formula; symmetry; system; theory; remark; result
rhombohedral KZn4P3; R-3m; phosphorus-site vacancy (V_{P}), crystallographic site 6c, frac. coords. [0, 0, 0.27]; HSE06 hybrid DFT; further charges may be stable; "(1+/0) defect level above the top of the valence band 1.20 eV; donor ionization energy (1+/0) 0.00 eV"
orthorhombic MnGeO4(010) surface; Cmmm; O-terminated, with MnGeO2 beneath, from the bulk band edges; HSE06 hybrid DFT; -; conduction band minimum below the vacuum level 6.73 eV
perrierite-type Sr4Ti5Si4O22(20-1) surface; C2/m; terminated by half a plane of O, with TiO2 beneath, from the bulk band edges; HSE06 hybrid DFT; -; conduction band minimum below the vacuum level 4.95 eV
Mn2SnS4; Cmmm; (010) surface, ending in SnS2 over Mn2S2, from the bulk band edges; r2SCAN meta-GGA; -; ionization potential (IP) 5.49 eV
BiHgO2Cl; P21/m; -; r²SCAN+rVV10; -; "theoretical smallest valence-to-conduction band separation at the same k-point 2.46 eV; theoretical band gap including spin-orbit coupling 2.34 eV"
orthorhombic Cu2CdGeSe2S2; Fmm2; antimony-on-germanium substitution (Sb_{Ge}); r²SCAN with HSE06 band edges; -; "(1+/0) defect level above the top of the valence band 0.82 eV; donor ionization energy (1+/0) 0.40 eV; acceptor ionization energy (0/1-) 1.17 eV; (0/1-) defect level below the bottom of the conduction band 0.05 eV"
monoclinic SrSn3S4; Pm; lithium-on-strontium substitution (Li_{Sr}), optimal growth conditions for forming the defect; r²SCAN+rVV10 with HSE06 band edges; -; defect formation energy E^f for a mid-gap Fermi level -0.04 eV
rhombohedral GaAlF6; R-3; titanium-on-aluminum substitution (Ti_{Al}); r²SCAN with HSE06 band edges; -; "0–0 transition energy for hole capture starting from charge state 0 5.61 eV; structural relaxation energy after a defect of charge 0 captures a hole 1.55 eV; average phonon energy for hole capture in charge state 0 75 meV; lower bound on the HR factor for hole capture at charge 0 20.7; classical activation energy for non-radiative capture of a hole by the defect with charge 0 2.67 eV; photoluminescence peak energy for radiative recombination of a valence-band hole with the defect in charge state 0 4.06 eV"
tetragonal ZrOTe; P4/nmm; oxygen self-interstitial (O_{i}), optimal growth conditions for forming the defect; r²SCAN+rVV10 with HSE06 band edges; further charges may be stable; defect formation energy E^f for a mid-gap Fermi level 1.91 eV
cotunnite-type calcium difluoride(001) surface; -; F-terminated, with Ca beneath; r2SCAN meta-GGA; -; half the trace of the surface stress tensor (tensile positive) -0.5 N/m
Zr2SeS3; C2/m; N on S's site, site 4i at 0.37 0 0.05, in the growth that favours it most; r²SCAN+rVV10 with HSE06 band edges; -; "formation energy (charge +1, Fermi level at VBM) 1.89 eV; formation energy (charge 0, Fermi level at VBM) 1.75 eV; formation energy (charge -1, Fermi level at VBM) 1.76 eV"
hexagonal La5Sn3(10-10) surface; P63/mcm; Sn-terminated, with La beneath; r2SCAN meta-GGA; -; workfunction 3.81 eV
Mg3Nb2O8; Cmce; O vacancy, site 8f at 0 0.24 0.23; HSE06 hybrid DFT; further charges may be stable; "(2+/0) defect level above the top of the valence band 4.36 eV; (2+/0) defect level below the bottom of the conduction band 1.75 eV; acceptor ionization energy (0/1-) 5.53 eV; (0/1-) defect level below the bottom of the conduction band 0.58 eV"
tetragonal La3In4Ge(110) surface; I4/mcm; terminated by half a plane of In, with La beneath; r2SCAN meta-GGA; -; workfunction 3.33 eV
monoclinic strontium thiocyanate; C2/c; fluorine-on-sulfur substitution (F_{S}); HSE06 hybrid DFT; -; "(1+/1-) defect level above the top of the valence band 1.17 eV; (1+/1-) defect level below the bottom of the conduction band 3.84 eV"
cubic Tb3Cu3Sb4; I-43d; copper-site vacancy (V_{Cu}); r²SCAN with HSE06 band edges; 4f levels left out; "acceptor ionization energy (0/1-) 0.01 eV; (0/1-) defect level below the bottom of the conduction band 0.56 eV"
brannerite-type zinc metavanadate; -; lithium-on-zinc substitution (Li_{Zn}); DD-RSH-CAM; -; "(3+/1-) defect level above the top of the valence band 2.14 eV; (3+/1-) defect level below the bottom of the conduction band 3.07 eV"
rhombohedral Na3Ag3W2O6F6; R-3; oxygen-site vacancy (V_{O}), chemical potentials set by the host's decomposition products; r²SCAN with HSE06 band edges; further charges may be stable; defect formation energy E^f for a mid-gap Fermi level 2.88 eV
tetragonal YRh2B2C; I4/mmm; neutral rhodium-site vacancy (V_{Rh}), in the rhodium-rich limit; r2SCAN meta-GGA; -; "defect formation energy without geometry optimisation 2.28 eV; net magnetic moment change Δμ 0.0 μB"
monoclinic aluminum(III) oxide; C2/m; migration of the silicon interstitial, θ-phase, net charge 0; HSE06 hybrid DFT; -; Em along [0 1 0] 0.34 eV
rhombohedral samarium oxide fluoride; -; oxygen self-interstitial (O_{i}); r²SCAN with HSE06 band edges; 4f levels left out; "(2+/1+) defect level above the top of the valence band 0.79 eV; (2+/1+) defect level below the bottom of the conduction band 5.45 eV; (1+/0) defect level above the top of the valence band 0.95 eV; donor ionization energy (1+/0) 5.29 eV; acceptor ionization energy (0/1-) 2.39 eV; (0/1-) defect level below the bottom of the conduction band 3.85 eV"
rhombohedral NaDySe2; R-3m; sodium self-interstitial (Na_{i}); r²SCAN+rVV10 with HSE06 band edges; 4f levels left out; "(1+/0) defect level above the top of the valence band 2.58 eV; donor ionization energy (1+/0) 0.04 eV"
MgSn(BO3)2; R-3; interstitial O; r²SCAN with HSE06 band edges; further charges may be stable; "0–0 transition energy for hole capture starting from charge state -2 3.56 eV; structural relaxation energy after a defect of charge -2 captures a hole 1.26 eV; average phonon energy for hole capture in charge state -2 71 meV; lower bound on the HR factor for hole capture at charge -2 17.8; classical activation energy for non-radiative capture of a hole by the defect with charge -2 1.06 eV; photoluminescence peak energy for radiative recombination of a valence-band hole with the defect in charge state -2 2.31 eV"
orthorhombic calcium titanium trioxide; -; calcium self-interstitial (Ca_{i}); HSE06 hybrid DFT; By its imaginary polar vibration the perfect crystal would distort at 0 K, and these numbers are for the undistorted form; "(2+/1+) defect level above the top of the valence band 3.92 eV; (2+/1+) defect level below the bottom of the conduction band 0.00 eV; (1+/0) defect level above the top of the valence band 3.92 eV; donor ionization energy (1+/0) 0.00 eV"